First-principles data

Q: What does LAK on r2SCAN geometries give for an O atom (bonded to 2 In and 1 Zn; to 2 In and 2 Zn without the defect; 3.44 Å from the defect) at interstitial H (charge -1; as H on metal; nearest metals Ga at 1.6 Å, Zn at 1.8 Å, Zn at 2.9 Å, Zn at 3.2 Å and Zn at 3.3 Å) in amorphous InGaZnO4 (a-InGaZnO4) (remark: such values missed their lab check; a learned potential made the glass; the structure isn't a minimum in HSE06; usually not the lowest form at this charge)?
A: The ¹⁷O C_Q is 2.91 MHz.